Calculations on a surface O atom (bonded to Si, and to Hf of the adsorbate; 0.3 Å below the adsorbate-free surface's top heavy atom) beside the adsorbed product of the step O-HfCl3* + H2Se → O-HfCl2(SeH)* + HCl (earlier: HfCl4 binds at O-H and loses Cl as HCl) on low-cristobalite SiO2 (101) facet terminated by single silanols at 4.9/nm² (adsorbed at a surface density of 0.61 × 10¹⁴ per cm²) with r2SCAN on r2SCAN+rVV10 geometries (remark: the product may have lower forms) yield a Bader charge of O (ground state) of -1.43 e and a Bader charge of O (with the core hole, counting its charge) of -0.82 e.